A surface Ga atom (bonded to 3 O, and to O of the adsorbate; 1.1 Å below the adsorbate-free surface's top heavy atom) beside the adsorbed product of the step O-AlMe(OiPr)* + H2O → O-Al(OH)(OiPr)* + CH4 (earlier: AlMe2(OiPr) monomer binds at O-H and loses Me as CH4) on amorphous InGaZnO4 with 6.9 OH per nm² (coverage 0.86 per nm²) was studied in PBEsol ΔSCF on r²SCAN+rVV10 geometries (remark: its lab check passed, but had no case like this; one small patch, and a learned potential made the glass; the surface is metastable, as it has a lower form; the product may have lower forms), where its Ga 2p3/2 binding energy shift relative to the substrate peak equals 0.80 eV.